Relaxed structures from a DFT study of the reaction O-H* + NbF5 → O-NbF4* + HF (first ligand exchange) on hydroxylated monoclinic HfO2(-111), with 2.3 terminal OH and 2.3 bridging OH per nm²

They can include metastable forms, forms that only their symmetry keeps from distorting, and reference structures, such as a clean host or a free molecule. Many lattices were held, and may come from another functional. Learned potentials proposed many of the starting structures, and made any amorphous part.

A slab (5 F, 12 H, 36 Hf, 1 Nb and 78 O atoms), relaxed in r2SCAN+rVV10 with the first 45 atoms held:
132
Lattice="11.8704 0 0 -4.9449 11.0328 0 0 0 25" pbc="T T F"
H 5.751 0.775 6.004
H 0.148 4.439 6
H 6.411 8.122 6.001
O 6.536 0.742 6.556
O 0.933 4.409 6.553
O 7.196 8.091 6.554
H 7.313 2.317 6.789
H 1.708 5.995 6.787
H -3.897 9.674 6.787
O 7.827 3.063 7.194
O 2.221 6.74 7.193
O -3.384 10.418 7.194
O 10.59 0.437 7.717
O 4.985 4.115 7.717
O -0.62 7.793 7.717
O 4.18 0.523 7.891
O -1.425 4.201 7.891
O 4.84 7.878 7.891
O 1.743 1.992 8.309
Hf 9.5 2.307 8.263
O 8.008 5.67 8.308
Hf 3.895 5.984 8.263
O 2.403 9.348 8.307
Hf -1.71 9.662 8.263
Hf 6.26 0.164 8.485
O 8.253 0.694 8.528
Hf 3.756 2.563 8.468
Hf 0.655 3.841 8.484
O 2.648 4.372 8.528
Hf -1.849 6.241 8.467
Hf 6.92 7.519 8.484
O -2.957 8.05 8.527
Hf 4.416 9.918 8.467
Hf 0.508 0.409 8.787
Hf 6.774 4.087 8.787
Hf 1.168 7.764 8.787
O 5.817 2.116 9.188
O 0.213 5.793 9.187
O 6.478 9.47 9.187
O -0.556 2.245 9.378
O 5.71 5.923 9.378
O 0.104 9.6 9.378
O 8.502 3.201 9.728
O 2.897 6.879 9.728
O -2.708 10.556 9.728
O 3.701 2.765 10.428
O -1.908 6.457 10.438
O 4.366 10.127 10.431
O 6.603 0.142 10.788
O 1.007 3.829 10.777
O 7.289 7.517 10.801
O 0.209 0.291 10.944
O 6.477 3.986 10.937
O 0.86 7.662 10.943
Hf 5.494 1.981 11.288
Hf -0.121 5.664 11.302
Hf 6.153 9.331 11.284
Hf -0.266 2.282 11.534
Hf 6.002 5.97 11.541
O 4.223 0.414 11.616
O -1.387 4.084 11.578
O 4.883 7.769 11.572
Hf 0.379 9.636 11.591
O 9.633 1.667 11.689
Hf 8.514 3.487 11.749
O 4.032 5.373 11.683
Hf 2.902 7.182 11.748
O -1.6 9.037 11.693
Hf -2.688 10.855 11.749
Hf 8.352 0.113 11.973
Hf 2.758 3.813 11.959
Hf -2.824 7.451 12.019
O 1.782 1.796 12.339
O 2.411 9.163 12.35
O 8.034 5.473 12.364
O 7.232 1.944 12.486
O 1.636 5.639 12.487
O -3.981 9.314 12.547
O 4.553 3.019 12.821
O 5.177 10.28 12.85
O -1.071 6.64 12.862
O -0.26 2.592 13.546
O 6.027 6.323 13.578
O 0.321 9.865 13.636
O 8.809 3.489 13.891
O 3.234 7.206 13.9
O 2.435 3.698 14.037
O -2.353 10.886 13.958
O -3.144 7.364 14.15
O 3.086 11.031 14.068
Hf 1.481 1.725 14.474
Hf 7.746 5.349 14.489
Hf 2.106 9.037 14.485
O 5.595 1.431 14.741
Hf -3.643 9.364 14.712
O 0.194 0.155 14.785
Hf 7.598 1.933 14.795
Hf 4.494 3.27 14.778
O 0.006 5.037 14.756
Hf 2 5.615 14.788
Hf 5.123 10.585 14.798
O 6.513 3.784 14.934
Hf -1.087 6.782 14.903
O 0.916 7.429 14.927
Hf -1.261 3.438 15.038
O 6.308 8.801 14.978
Hf 5.006 7.165 15.057
Hf -0.578 10.955 15.166
O 9.669 1.556 15.403
O 4.079 5.283 15.391
O 3.265 1.775 15.514
O 9.505 5.234 15.541
O 3.921 9.009 15.542
O -1.612 8.86 15.571
O 1.169 10.07 16.045
O 0.428 2.686 16.079
O 6.682 6.316 16.099
H 0.947 3.442 16.482
H 1.65 10.754 16.567
O 7.309 1.418 16.729
O 1.735 4.947 16.684
H 7.229 6.716 16.794
O -3.491 9.761 16.761
F -0.856 7.027 17.024
F -1.117 10.722 17.176
H 8.056 1.426 17.334
H 2.485 4.934 17.285
H -4.091 10.17 17.391
Nb -1.793 8.774 17.59
F -3.125 7.415 17.781
F -0.24 8.804 18.603
F -2.606 9.544 19.101

A slab (5 F, 12 H, 36 Hf, 1 Nb and 78 O atoms), relaxed in r2SCAN+rVV10 with the first 45 atoms held:
132
Lattice="11.8704 0 0 -4.9449 11.0328 0 0 0 25" pbc="T T F"
H 5.751 0.775 6.004
H 0.148 4.439 6
H 6.411 8.122 6.001
O 6.536 0.742 6.556
O 0.933 4.409 6.553
O 7.196 8.091 6.554
H 7.313 2.317 6.789
H 1.708 5.995 6.787
H -3.897 9.674 6.787
O 7.827 3.063 7.194
O 2.221 6.74 7.193
O -3.384 10.418 7.194
O 10.59 0.437 7.717
O 4.985 4.115 7.717
O -0.62 7.793 7.717
O 4.18 0.523 7.891
O -1.425 4.201 7.891
O 4.84 7.878 7.891
O 1.743 1.992 8.309
Hf 9.5 2.307 8.263
O 8.008 5.67 8.308
Hf 3.895 5.984 8.263
O 2.403 9.348 8.307
Hf -1.71 9.662 8.263
Hf 6.26 0.164 8.485
O 8.253 0.694 8.528
Hf 3.756 2.563 8.468
Hf 0.655 3.841 8.484
O 2.648 4.372 8.528
Hf -1.849 6.241 8.467
Hf 6.92 7.519 8.484
O -2.957 8.05 8.527
Hf 4.416 9.918 8.467
Hf 0.508 0.409 8.787
Hf 6.774 4.087 8.787
Hf 1.168 7.764 8.787
O 5.817 2.116 9.188
O 0.213 5.793 9.187
O 6.478 9.47 9.187
O -0.556 2.245 9.378
O 5.71 5.923 9.378
O 0.104 9.6 9.378
O 8.502 3.201 9.728
O 2.897 6.879 9.728
O -2.708 10.556 9.728
O 3.699 2.76 10.43
O -1.909 6.455 10.437
O 4.361 10.121 10.432
O 6.603 0.142 10.787
O 1.008 3.825 10.778
O 7.284 7.511 10.799
O 0.209 0.293 10.941
O 6.477 3.984 10.937
O 0.863 7.662 10.941
Hf 5.494 1.979 11.289
Hf -0.119 5.66 11.296
Hf 6.153 9.333 11.287
Hf -0.267 2.279 11.535
Hf 6 5.966 11.544
O 4.224 0.413 11.626
O -1.385 4.084 11.586
O 4.885 7.769 11.593
Hf 0.382 9.635 11.589
O 9.629 1.671 11.68
Hf 8.514 3.487 11.748
O 4.027 5.372 11.677
Hf 2.902 7.182 11.748
O -1.594 9.035 11.692
Hf -2.69 10.85 11.751
Hf 8.353 0.115 11.976
Hf 2.758 3.81 11.96
Hf -2.831 7.457 12.014
O 1.781 1.791 12.345
O 8.037 5.473 12.363
O 2.412 9.161 12.356
O 7.233 1.943 12.489
O 1.635 5.64 12.486
O -3.976 9.312 12.527
O 4.557 3.024 12.82
O 5.184 10.314 12.843
O -1.067 6.642 12.852
O -0.267 2.57 13.552
O 6.012 6.273 13.585
O 0.331 9.868 13.634
O 8.806 3.491 13.892
O 3.226 7.207 13.904
O 2.433 3.695 14.037
O -2.368 10.875 13.969
O -3.148 7.353 14.142
O 3.083 11.025 14.074
Hf 1.477 1.716 14.482
Hf 7.748 5.344 14.489
Hf 2.103 9.038 14.496
O 5.597 1.428 14.739
O 0.009 5.028 14.745
Hf -3.659 9.349 14.739
O 0.202 0.141 14.842
Hf 7.597 1.931 14.797
Hf 4.497 3.269 14.777
Hf 2.004 5.608 14.789
O 6.275 8.779 14.847
Hf 5.124 10.578 14.799
Hf -1.076 6.77 14.872
O 0.917 7.422 14.944
Hf -1.263 3.43 15.041
O 6.518 3.78 14.959
Hf 4.999 7.164 15.046
Hf -0.582 10.951 15.153
O 9.665 1.558 15.404
O 4.071 5.276 15.397
O 3.267 1.777 15.508
O 9.511 5.236 15.544
O -1.565 8.845 15.514
O 3.919 9.01 15.557
O 0.428 2.688 16.082
O 6.686 6.34 16.096
O 1.142 10.066 16.07
H 0.946 3.443 16.486
H 1.638 10.767 16.561
O 7.308 1.391 16.728
O 1.728 4.951 16.69
O -3.639 9.425 16.787
H 7.172 6.697 16.852
F -0.948 7.08 17.036
F -1.285 10.71 17.122
H 8.065 1.4 17.32
H 2.49 4.916 17.275
Nb -1.976 8.759 17.474
F -3.068 7.426 18.249
H -3.781 10.09 18.225
F -0.814 8.982 18.91
F -3.189 10.086 18.996

A slab (5 F, 12 H, 36 Hf, 1 Nb and 78 O atoms), relaxed in r2SCAN+rVV10 with the first 45 atoms held:
132
Lattice="11.8704 0 0 -4.9449 11.0328 0 0 0 25" pbc="T T F"
H 5.751 0.775 6.004
H 0.148 4.439 6
H 6.411 8.122 6.001
O 6.536 0.742 6.556
O 0.933 4.409 6.553
O 7.196 8.091 6.554
H 7.313 2.317 6.789
H 1.708 5.995 6.787
H -3.897 9.674 6.787
O 7.827 3.063 7.194
O 2.221 6.74 7.193
O -3.384 10.418 7.194
O 10.59 0.437 7.717
O 4.985 4.115 7.717
O -0.62 7.793 7.717
O 4.18 0.523 7.891
O -1.425 4.201 7.891
O 4.84 7.878 7.891
O 1.743 1.992 8.309
Hf 9.5 2.307 8.263
O 8.008 5.67 8.308
Hf 3.895 5.984 8.263
O 2.403 9.348 8.307
Hf -1.71 9.662 8.263
Hf 6.26 0.164 8.485
O 8.253 0.694 8.528
Hf 3.756 2.563 8.468
Hf 0.655 3.841 8.484
O 2.648 4.372 8.528
Hf -1.849 6.241 8.467
Hf 6.92 7.519 8.484
O -2.957 8.05 8.527
Hf 4.416 9.918 8.467
Hf 0.508 0.409 8.787
Hf 6.774 4.087 8.787
Hf 1.168 7.764 8.787
O 5.817 2.115 9.188
O 0.213 5.793 9.187
O 6.478 9.47 9.187
O -0.555 2.245 9.378
O 5.71 5.923 9.378
O 0.105 9.6 9.378
O 8.502 3.201 9.729
O 2.897 6.879 9.728
O -2.708 10.556 9.728
O 3.713 2.791 10.437
O -1.894 6.479 10.426
O 4.369 10.143 10.429
O 6.617 0.17 10.8
O 1.019 3.817 10.793
O 7.291 7.531 10.785
O 6.467 3.977 10.946
O 0.856 7.665 10.945
O 0.21 0.302 10.954
Hf 5.495 1.99 11.287
Hf -0.107 5.654 11.288
Hf 6.158 9.332 11.269
O -1.39 4.08 11.509
Hf 5.994 5.982 11.537
O 4.873 7.764 11.523
O 4.216 0.416 11.552
Hf -0.28 2.294 11.589
Hf 0.389 9.655 11.59
O 9.624 1.668 11.71
Hf 8.522 3.509 11.73
O 4.042 5.353 11.733
Hf 2.9 7.174 11.749
O -1.573 9.044 11.75
Hf -2.685 10.868 11.755
Hf 8.355 0.11 11.988
Hf 2.748 3.802 11.994
Hf -2.824 7.463 11.989
O 8.027 5.502 12.31
O 2.41 9.158 12.329
O 1.771 1.801 12.363
O 7.237 1.962 12.55
O 1.632 5.633 12.483
O -3.976 9.327 12.534
O -1.104 6.556 12.845
O 5.159 10.23 12.835
O 4.518 2.904 12.864
O -0.263 2.665 13.608
O 6.053 6.411 13.56
O 0.406 10.062 13.632
O 8.895 3.571 13.809
O 3.257 7.222 13.893
O -2.313 10.902 13.965
O 2.423 3.717 14.092
O -3.128 7.403 14.106
O 3.059 11.02 14.084
Hf 7.77 5.401 14.428
Hf 1.463 1.741 14.477
Hf 2.147 9.051 14.462
O 0.22 0.129 14.746
Hf 7.71 2.035 14.72
O 6.521 3.836 14.708
O 0.875 7.473 14.686
Hf -3.617 9.375 14.701
Hf 4.52 3.289 14.799
Hf 2.011 5.669 14.808
Hf 5.145 10.526 14.771
Hf -1.069 6.801 14.85
O 0.027 5.039 14.978
O 6.351 8.768 15.028
Hf 5.013 7.147 15.082
O 9.723 1.44 15.169
O 5.754 1.511 15.169
Hf -1.374 3.455 15.187
Hf -0.528 11.011 15.194
O 4.127 5.245 15.324
O 3.278 1.775 15.501
O -2.376 5.343 15.512
O -1.59 8.865 15.571
O 3.932 8.981 15.551
O 6.698 6.256 16.105
O 1.14 9.949 16.072
O 0.372 2.577 16.153
O 8.582 3.036 16.423
H 0.881 3.133 16.757
O 2.051 5.923 16.771
H 7.252 6.708 16.759
O -3.463 9.716 16.785
H 8.148 3.784 16.852
F -0.743 7.042 17.004
H 1.182 9.702 17.004
H 1.279 6.279 17.226
F -1.106 10.739 17.178
H -4.079 10.08 17.427
Nb -1.745 8.763 17.562
F -3.02 7.372 17.809
F -0.092 8.864 18.468
F -2.482 9.526 19.111

A slab (5 F, 12 H, 36 Hf, 1 Nb and 78 O atoms), relaxed in r2SCAN+rVV10 with the first 45 atoms held:
132
Lattice="11.8704 0 0 -4.9449 11.0328 0 0 0 25" pbc="T T F"
H 5.751 0.775 6.004
H 0.148 4.439 6
H 6.411 8.122 6.001
O 6.536 0.742 6.556
O 0.933 4.409 6.553
O 7.196 8.091 6.554
H 7.313 2.317 6.789
H 1.708 5.995 6.787
H -3.897 9.674 6.787
O 7.827 3.063 7.194
O 2.221 6.74 7.193
O -3.384 10.418 7.194
O 10.59 0.437 7.717
O 4.985 4.115 7.717
O -0.62 7.793 7.717
O 4.18 0.523 7.891
O -1.425 4.201 7.891
O 4.84 7.878 7.891
O 1.743 1.992 8.309
Hf 9.5 2.307 8.263
O 8.008 5.67 8.308
Hf 3.895 5.984 8.263
O 2.403 9.348 8.307
Hf -1.71 9.662 8.263
Hf 6.26 0.164 8.485
O 8.253 0.694 8.528
Hf 3.756 2.563 8.468
Hf 0.655 3.841 8.484
O 2.648 4.372 8.528
Hf -1.849 6.241 8.467
Hf 6.92 7.519 8.484
O -2.957 8.05 8.527
Hf 4.416 9.918 8.467
Hf 0.508 0.409 8.787
Hf 6.774 4.087 8.787
Hf 1.168 7.764 8.787
O 5.817 2.115 9.188
O 0.213 5.793 9.187
O 6.478 9.47 9.187
O -0.555 2.245 9.378
O 5.71 5.923 9.378
O 0.105 9.6 9.378
O 8.502 3.201 9.729
O 2.897 6.879 9.728
O -2.708 10.556 9.728
O 3.712 2.775 10.434
O -1.898 6.475 10.429
O 4.363 10.135 10.431
O 6.615 0.161 10.805
O 1.013 3.821 10.789
O 7.288 7.531 10.785
O 6.469 3.976 10.945
O 0.859 7.664 10.943
O 0.206 0.298 10.952
Hf 5.498 1.985 11.29
Hf -0.113 5.659 11.294
Hf 6.156 9.331 11.269
O -1.391 4.087 11.528
Hf 5.998 5.978 11.531
O 4.875 7.762 11.54
O 4.221 0.416 11.577
Hf -0.283 2.291 11.585
Hf 0.384 9.648 11.593
O 9.617 1.665 11.701
Hf 8.522 3.506 11.731
O 4.039 5.35 11.717
O -1.582 9.052 11.726
Hf 2.901 7.169 11.752
Hf -2.689 10.871 11.756
Hf 8.353 0.104 11.995
Hf 2.75 3.797 11.974
Hf -2.822 7.47 11.994
O 8.032 5.503 12.313
O 2.405 9.147 12.347
O 1.766 1.801 12.36
O 1.629 5.632 12.49
O -3.979 9.327 12.537
O 7.235 1.956 12.552
O -1.074 6.625 12.845
O 5.158 10.236 12.838
O 4.531 2.919 12.86
O -0.285 2.628 13.595
O 6.038 6.373 13.556
O 0.382 9.995 13.647
O 8.875 3.564 13.812
O 3.235 7.192 13.901
O -2.326 10.897 13.964
O 2.437 3.709 14.052
O -3.136 7.395 14.111
O 3.048 11.007 14.091
Hf 7.768 5.392 14.433
Hf 1.437 1.745 14.488
Hf 2.132 9.03 14.481
Hf 7.698 2.029 14.724
O 6.506 3.837 14.736
Hf -3.62 9.376 14.704
O 0.21 0.128 14.774
Hf 4.509 3.291 14.798
O -0.021 5.024 14.826
Hf 1.971 5.598 14.806
Hf 5.135 10.519 14.775
Hf -1.077 6.791 14.869
O 0.916 7.428 14.895
O 6.342 8.762 15.005
O 5.734 1.508 15.137
Hf 5.013 7.145 15.061
O 9.714 1.431 15.169
Hf -1.377 3.439 15.187
Hf -0.544 11.004 15.194
O 4.088 5.272 15.412
O 3.274 1.78 15.487
O -2.381 5.336 15.52
O -1.6 8.87 15.569
O 3.923 8.962 15.56
O 0.393 2.664 16.125
O 6.69 6.264 16.101
O 1.149 9.983 16.08
O 8.569 3.025 16.424
H 0.911 3.409 16.533
O 1.754 4.965 16.718
H 7.244 6.723 16.751
O -3.475 9.732 16.781
H 8.141 3.773 16.857
F -0.849 7.024 17.024
H 1.13 9.68 16.996
F -1.122 10.742 17.169
H 2.536 4.933 17.275
H -4.08 10.125 17.417
Nb -1.776 8.756 17.563
F -3.103 7.408 17.824
F -0.104 8.862 18.434
F -2.484 9.536 19.117

A slab (5 F, 12 H, 36 Hf, 1 Nb and 78 O atoms), relaxed in r2SCAN+rVV10 with the first 45 atoms held:
132
Lattice="11.8704 0 0 -4.9449 11.0328 0 0 0 25" pbc="T T F"
H 5.751 0.775 6.004
H 0.148 4.439 6
H 6.411 8.122 6.001
O 6.536 0.742 6.556
O 0.933 4.409 6.553
O 7.196 8.091 6.554
H 7.313 2.317 6.789
H 1.708 5.995 6.787
H -3.897 9.674 6.787
O 7.827 3.063 7.194
O 2.221 6.74 7.193
O -3.384 10.418 7.194
O 10.59 0.437 7.717
O 4.985 4.115 7.717
O -0.62 7.793 7.717
O 4.18 0.523 7.891
O -1.425 4.201 7.891
O 4.84 7.878 7.891
O 1.743 1.992 8.309
Hf 9.5 2.307 8.263
O 8.008 5.67 8.308
Hf 3.895 5.984 8.263
O 2.403 9.348 8.307
Hf -1.71 9.662 8.263
Hf 6.26 0.164 8.485
O 8.253 0.694 8.528
Hf 3.756 2.563 8.468
Hf 0.655 3.841 8.484
O 2.648 4.372 8.528
Hf -1.849 6.241 8.467
Hf 6.92 7.519 8.484
O -2.957 8.05 8.527
Hf 4.416 9.918 8.467
Hf 0.508 0.409 8.787
Hf 6.774 4.087 8.787
Hf 1.168 7.764 8.787
O 5.817 2.115 9.188
O 0.213 5.793 9.187
O 6.478 9.47 9.187
O -0.555 2.245 9.378
O 5.71 5.923 9.378
O 0.105 9.6 9.378
O 8.502 3.201 9.729
O 2.897 6.879 9.728
O -2.708 10.556 9.728
O 3.701 2.777 10.431
O -1.908 6.456 10.435
O 4.369 10.133 10.431
O 6.604 0.146 10.786
O 1.011 3.823 10.78
O 7.29 7.517 10.8
O 0.212 0.292 10.946
O 6.475 3.986 10.938
O 0.859 7.662 10.943
Hf 5.492 1.984 11.288
Hf -0.116 5.658 11.296
Hf 6.153 9.331 11.285
Hf -0.264 2.281 11.536
Hf 6 5.972 11.544
O 4.22 0.414 11.603
O -1.385 4.08 11.574
O 4.881 7.77 11.564
Hf 0.383 9.639 11.588
O 9.637 1.668 11.693
Hf 8.514 3.487 11.748
O 4.034 5.373 11.696
Hf 2.901 7.182 11.748
O -1.596 9.032 11.702
Hf -2.685 10.851 11.748
Hf 8.353 0.117 11.972
Hf 2.756 3.816 11.976
Hf -2.826 7.448 12.013
O 1.788 1.793 12.344
O 2.416 9.168 12.341
O 8.034 5.47 12.362
O 7.232 1.946 12.486
O 1.636 5.639 12.479
O -3.98 9.313 12.546
O 4.542 3.008 12.828
O -1.082 6.609 12.855
O 5.18 10.282 12.85
O -0.247 2.6 13.553
O 6.04 6.346 13.578
O 0.335 9.899 13.627
O 8.822 3.488 13.889
O 3.242 7.224 13.901
O -2.346 10.88 13.959
O 8.039 0.005 14.068
O 2.42 3.698 14.069
O -3.137 7.367 14.144
Hf 1.498 1.715 14.467
Hf 7.747 5.351 14.487
Hf 2.116 9.047 14.474
Hf -3.641 9.359 14.713
O 0.203 0.154 14.787
O 5.607 1.429 14.761
Hf 7.606 1.935 14.802
Hf 4.498 3.267 14.785
O 0.022 5.037 14.813
Hf 2.024 5.647 14.806
O 0.895 7.452 14.833
Hf 5.129 10.586 14.799
O 6.523 3.783 14.923
Hf -1.082 6.784 14.882
Hf -1.261 3.444 15.033
O 6.312 8.802 14.975
Hf 5.008 7.163 15.067
Hf -0.568 10.956 15.168
O 4.108 5.259 15.321
O 9.683 1.561 15.409
O 3.266 1.763 15.522
O 9.504 5.236 15.538
O 3.928 9.017 15.543
O -1.599 8.846 15.576
O 0.433 2.66 16.104
O 6.689 6.315 16.098
O 1.17 10.053 16.05
H 0.96 3.32 16.586
H 1.653 10.721 16.586
O 7.33 1.427 16.737
O 1.887 5.492 16.778
H 7.226 6.695 16.81
O -3.486 9.725 16.769
F -0.783 7.006 17.01
F -1.111 10.708 17.182
H 8.086 1.439 17.33
H 1.13 5.854 17.252
H -4.072 10.137 17.411
Nb -1.768 8.762 17.586
F -3.063 7.376 17.78
F -0.218 8.776 18.609
F -2.585 9.535 19.091

A slab (5 F, 12 H, 36 Hf, 1 Nb and 78 O atoms), relaxed in r2SCAN+rVV10 with the first 45 atoms held:
132
Lattice="11.8704 0 0 -4.9449 11.0328 0 0 0 25" pbc="T T F"
H 5.751 0.775 6.004
H 0.148 4.439 6
H 6.411 8.122 6.001
O 6.536 0.742 6.556
O 0.933 4.409 6.553
O 7.196 8.091 6.554
H 7.313 2.317 6.789
H 1.708 5.995 6.787
H -3.897 9.674 6.787
O 7.827 3.063 7.194
O 2.221 6.74 7.193
O -3.384 10.418 7.194
O 10.59 0.437 7.717
O 4.985 4.115 7.717
O -0.62 7.793 7.717
O 4.18 0.523 7.891
O -1.425 4.201 7.891
O 4.84 7.878 7.891
O 1.743 1.992 8.309
Hf 9.5 2.307 8.263
O 8.008 5.67 8.308
Hf 3.895 5.984 8.263
O 2.403 9.348 8.307
Hf -1.71 9.662 8.263
Hf 6.26 0.164 8.485
O 8.253 0.694 8.528
Hf 3.756 2.563 8.468
Hf 0.655 3.841 8.484
O 2.648 4.372 8.528
Hf -1.849 6.241 8.467
Hf 6.92 7.519 8.484
O -2.957 8.05 8.527
Hf 4.416 9.918 8.467
Hf 0.508 0.409 8.787
Hf 6.774 4.087 8.787
Hf 1.168 7.764 8.787
O 5.817 2.116 9.188
O 0.213 5.793 9.187
O 6.478 9.47 9.187
O -0.556 2.245 9.378
O 5.71 5.923 9.378
O 0.104 9.6 9.378
O 8.502 3.201 9.728
O 2.897 6.879 9.728
O -2.708 10.556 9.728
O 3.701 2.766 10.429
O -1.908 6.457 10.438
O 4.367 10.128 10.431
O 6.603 0.141 10.787
O 1.007 3.829 10.777
O 7.289 7.516 10.802
O 0.209 0.29 10.945
O 6.477 3.986 10.938
O 0.86 7.661 10.943
Hf 5.494 1.98 11.288
Hf -0.121 5.663 11.302
Hf 6.153 9.331 11.284
Hf -0.266 2.282 11.533
Hf 6.002 5.97 11.541
O 4.223 0.414 11.614
O -1.388 4.084 11.578
O 4.882 7.769 11.571
Hf 0.379 9.636 11.591
O 9.634 1.667 11.691
Hf 8.514 3.486 11.75
O 4.032 5.372 11.685
Hf 2.902 7.182 11.748
O -1.6 9.036 11.694
Hf -2.688 10.855 11.749
Hf 8.352 0.113 11.974
Hf 2.758 3.813 11.96
Hf -2.824 7.451 12.021
O 1.782 1.797 12.337
O 2.411 9.162 12.35
O 8.035 5.472 12.365
O 7.231 1.943 12.485
O 1.635 5.638 12.488
O -3.98 9.314 12.547
O 4.552 3.017 12.821
O 5.175 10.278 12.85
O -1.072 6.636 12.865
O -0.257 2.598 13.545
O 6.026 6.323 13.578
O 0.323 9.866 13.636
O 8.808 3.486 13.892
O 3.232 7.205 13.9
O 2.435 3.697 14.039
O -2.352 10.887 13.956
O 3.086 11.032 14.07
O -3.144 7.365 14.152
Hf 1.482 1.725 14.473
Hf 7.746 5.348 14.491
Hf 2.107 9.035 14.484
O 5.596 1.431 14.744
Hf -3.643 9.366 14.712
O 0.193 0.156 14.774
Hf 7.598 1.933 14.798
Hf 4.493 3.269 14.779
O 0.006 5.038 14.762
Hf 2 5.615 14.789
Hf 5.122 10.585 14.798
O 6.511 3.786 14.933
Hf -1.087 6.782 14.906
O 0.916 7.428 14.932
Hf -1.261 3.436 15.038
O 6.309 8.802 14.979
Hf 5.006 7.165 15.057
Hf -0.578 10.955 15.166
O 9.672 1.554 15.405
O 4.079 5.283 15.392
O 3.265 1.773 15.516
O 9.505 5.232 15.54
O 3.92 9.008 15.543
O -1.611 8.864 15.571
O 1.17 10.066 16.046
O 0.429 2.681 16.08
O 6.681 6.315 16.099
H 0.949 3.437 16.483
H 1.649 10.74 16.579
O 7.314 1.434 16.735
O 1.739 4.941 16.686
H 7.226 6.722 16.792
O -3.485 9.785 16.756
F -0.869 7.029 17.027
F -1.108 10.723 17.18
H 8.069 1.448 17.33
H 2.499 4.915 17.275
H -4.067 10.215 17.389
Nb -1.798 8.783 17.589
F -3.143 7.435 17.773
F -0.251 8.795 18.614
F -2.612 9.564 19.094

A slab (12 H, 36 Hf and 78 O atoms), relaxed in r2SCAN+rVV10 with the first 45 atoms held:
126
Lattice="11.8704 0 0 -4.9449 11.0328 0 0 0 25" pbc="T T F"
H 5.751 0.775 6.004
H 0.148 4.439 6
H 6.411 8.122 6.001
O 6.536 0.742 6.556
O 0.933 4.409 6.553
O 7.196 8.091 6.554
H 7.313 2.317 6.789
H 1.708 5.995 6.787
H -3.897 9.674 6.787
O 7.827 3.063 7.194
O 2.221 6.74 7.193
O -3.384 10.418 7.194
O 10.59 0.437 7.717
O 4.985 4.115 7.717
O -0.62 7.793 7.717
O 4.18 0.523 7.891
O -1.425 4.201 7.891
O 4.84 7.878 7.891
O 1.743 1.992 8.309
Hf 9.5 2.307 8.263
O 8.008 5.67 8.308
Hf 3.895 5.984 8.263
O 2.403 9.348 8.307
Hf -1.71 9.662 8.263
Hf 6.26 0.164 8.485
O 8.253 0.694 8.528
Hf 3.756 2.563 8.468
Hf 0.655 3.841 8.484
O 2.648 4.372 8.528
Hf -1.849 6.241 8.467
Hf 6.92 7.519 8.484
O -2.957 8.05 8.527
Hf 4.416 9.918 8.467
Hf 0.508 0.409 8.787
Hf 6.774 4.087 8.787
Hf 1.168 7.764 8.787
O 5.817 2.116 9.188
O 0.213 5.793 9.187
O 6.478 9.47 9.187
O -0.556 2.245 9.378
O 5.71 5.923 9.378
O 0.104 9.6 9.378
O 8.502 3.201 9.728
O 2.897 6.879 9.728
O -2.708 10.556 9.728
O 3.699 2.769 10.436
O -1.906 6.45 10.437
O 4.36 10.121 10.434
O 6.61 0.15 10.781
O 1.006 3.83 10.784
O 7.274 7.505 10.785
O 0.207 0.298 10.938
O 6.472 3.976 10.938
O 0.866 7.654 10.938
Hf 5.489 1.979 11.294
Hf -0.117 5.658 11.295
Hf 6.154 9.333 11.292
Hf -0.267 2.279 11.543
Hf 5.997 5.956 11.542
Hf 0.391 9.634 11.543
O 4.222 0.414 11.612
O -1.381 4.09 11.613
O 4.887 7.767 11.615
O 9.625 1.682 11.677
O 4.02 5.362 11.679
O -1.587 9.04 11.684
Hf 8.512 3.493 11.75
Hf 2.906 7.173 11.751
Hf -2.701 10.852 11.753
Hf 8.357 0.116 11.981
Hf 2.754 3.796 11.986
Hf -2.852 7.475 11.994
O 1.767 1.8 12.352
O 8.035 5.473 12.352
O 2.429 9.151 12.35
O 7.236 1.948 12.501
O 1.632 5.629 12.504
O -3.975 9.306 12.508
O 4.547 3.009 12.843
O -1.064 6.682 12.847
O 5.207 10.358 12.837
O -0.279 2.537 13.574
O 5.991 6.214 13.576
O 0.395 9.909 13.57
O 8.798 3.524 13.915
O 3.199 7.209 13.918
O -2.416 10.897 13.923
O 2.427 3.659 14.084
O -3.196 7.328 14.099
O 3.086 11.014 14.078
Hf 1.466 1.689 14.511
Hf 7.739 5.353 14.501
Hf 2.124 9.043 14.508
O 5.59 1.396 14.733
O -0.009 5.068 14.737
Hf 7.585 1.929 14.794
Hf 4.49 3.212 14.809
Hf 1.983 5.608 14.798
Hf -1.116 6.888 14.814
O 6.252 8.754 14.762
Hf -3.606 9.293 14.81
Hf 5.148 10.572 14.797
O 0.233 0.1 14.996
Hf -1.261 3.47 15.036
O 6.504 3.773 14.999
Hf 5.001 7.15 15.025
O 0.904 7.449 14.994
Hf -0.602 10.826 15.035
O -1.53 8.91 15.324
O 9.656 1.571 15.4
O 4.059 5.254 15.402
O 3.263 1.667 15.574
O -2.344 5.328 15.569
O 3.92 9.023 15.574
O 0.413 2.718 16.097
O 6.691 6.39 16.102
O 1.076 10.074 16.092
H 0.931 3.474 16.494
H 7.245 7.089 16.51
H 1.592 10.827 16.494
O 7.295 1.333 16.721
O 1.699 5.001 16.721
O -3.773 8.885 16.777
H 8.085 1.3 17.27
H 2.486 4.959 17.271
H 7.346 9.184 17.295
